Calculated properties

Within r2SCAN, GdAsO$_3$ (P2$_1$/c, #14) (remark: the magnetic order is undecided) is found to have a site magnetic moment (max.) of 6.90 μB, a saturation magnetisation μ_0M_s of 1.26 T and an energy change from FM to the most stable non-FM ordering of 0.0 meV per magnetic atom.